When the (110) surface of ZrV4Ru5 (P4/mmm) (8.4 Å film) is calculated with r2SCAN+D3(BJ), the specific surface energy is 3.01 J/m^2.

We ran HISS on AgAl (No. 123) and found that its computed bandgap energy is 0.00 eV.

We ran r²SCAN on the (110) surface of Ti4CuGa5 (P4/m) (13.1 Å film) and found that its computed bandgap energy is 0.00 eV.

We ran HSE06 on a (110) film of CdSnSb2 (thickness ≈ 14 Å) and found that its computed bandgap energy is 0.63 eV.

When Pt3AgGa2 (No. 123) is calculated with PBEsol (remark: without LO-TO splitting), the ω_max(Γ) is 227 cm^-1.

We ran r2SCAN+SOC on a neutral He interstitial in La2Zn5Al3 (No. 115) (supercell size: 30 atoms) and found that its DOS near EF (about ±0.4 eV) is 0.358 states/eV per atom.

We ran HSE12s on the (0001) facet of Sc4Ir3 (No. 166) (d_slab = 7.3 Å) and found that its electron work function is 2.85 eV.

We ran HSE12s on a neutral Ti-site vacancy (site 1 of 2) in Ti8AlC4 (No. 87) (supercell size: 26 atoms) and found that its DOS near EF (about ±0.4 eV) is 0.493 states/eV per atom.